Compound & Symmetry & Case & Method & Result \\
\hline
Ba3Ho4O9 & R32, no. 155 & (0001) slab, outermost layer Ho, subsurface 3 O & DFT-r2SCAN & outward displacement of the outermost Ho atoms relative to the slab centre -0.37 Å \\
Y3MgZn4 & R-3m, no. 166 & (01-18) slab, outermost layer Y, subsurface YMgZn4 & DFT-r2SCAN & outward displacement of the outermost Y atoms relative to the slab centre 0.01 Å \\
CaIr2Ge2 & I4/mmm & (001) surface, ending in half a plane of Ca over Ge & DFT-r2SCAN & outward displacement of the outermost Ca atoms relative to the slab centre -0.39 Å \\
Ta3W & Cmmm, no. 65 & (110) slab, outermost layer half a layer of TaW, subsurface 2 Ta & DFT-r2SCAN & outward displacement of the outermost Ta atoms relative to the slab centre -0.19 Å; outward displacement of the outermost W atoms relative to the slab centre -0.35 Å \\